Formula	Symmetry	System	Method	Remark	Mean electronic relative permittivity	Long-wavelength refractive index (mean over directions)
PdF4	Fdd2	+2.4% biaxial strain in the (001) plane, other dimensions held	r2SCAN	doubtful	3.965	1.991